## Li3RhO3 (R-3, no. 148)
r2SCAN+SOC results
spin splitting ΔE_VB: 0.00 meV
VB spin-splitting coefficient α: 0.00 eV Å
spin splitting of the conduction band: 0.00 meV
conduction-band spin-splitting coefficient α: 0.00 eV Å

## Nb4AuSnC2 (P-6m2)
r²SCAN results
C11: 300 GPa
C12: 116 GPa
C13: 144 GPa
C33: 299 GPa
C44: 89.4 GPa